DFT results

Al-site Ca in InAl7N8 in Cm (an ordered alloy, on the 2a site with 4 N neighbours at a mean 1.91 Å) was studied in HSE06, where its nearest-neighbour Ca–N distance, charge state +1 equals 2.20 Å and its displacement of Ca from the lattice site in charge state +1 equals 0.10 Å.